First-principles data

amorphous InGaZnO4 generated with a cooling rate of 270 K/ps, O atom (bonded to 1 In and 3 Zn; 3.32 Å from the defect) at an O vacancy holding one H (charge -1; as H on metal; the missing O was bonded to 1 In, 1 Ga and 2 Zn; nearest metals Zn at 1.8 Å, In at 2.0 Å, Ga at 2.2 Å, Zn at 2.3 Å and In at 3.4 Å)
functional: r2SCAN meta-GGA
remark: not checked against measurements; a learned potential made the glass; it may ionize in a larger cell; metals trap two of the electrons, and in HSE06 such forms are almost never as stable as charge +1; includes a lasting rearrangement of the glass; without the cell's charged background, about 0.2 eV higher per unit of positive charge; with the core hole its sign may differ
O 1s XPS binding energy shift (initial-state approximation) referenced to the mean of all O sites in the defect-free film: -0.42 eV
initial-state O 1s core-level binding energy shift relative to the same atom in the defect-free structure: -0.22 eV